trigonal Ti3CN2 (P-3m1, No. 164); GFN1-xTB (tight binding); V/N: 9.4 Å³ per atom
tetragonal LaPt2Si2 (P4/nmm, No. 129); r2SCAN meta-GGA; D(E) averaged from about 0.2 eV below to about 0.2 eV above EF: 0.468 states/eV per atom
Bi2InSbTe6, sheet, +1% biaxial strain in its plane; HSE03; computed bandgap: 0.70 eV
tetragonal ScCoBC (P4mm, No. 99); DFT (PBEsol); E_f: -0.31 eV/atom